Computed values

Be-doped BP (10^19 cm⁻³) grown at 1100 °C with an anion share of 1 by VASP (PBEsol) → log₁₀ of the free-hole density n_h in cm⁻³ 18.87, acceptor depth 0.0710 eV, log10 of the compensating charge density in e/cm³ 15.44, supersaturation in energy terms 0.0905 eV